## huanzalaite (MgWO4)
derived from G0W0 from HSE06 results
G₀W₀ quasiparticle gap opening relative to HSE06: 0.85 eV

## cubic ordered In0.75Ga0.25P [P-43m, #215]
derived from G0W0 from HSE06 results
G₀W₀ quasiparticle gap opening relative to HSE06: 0.18 eV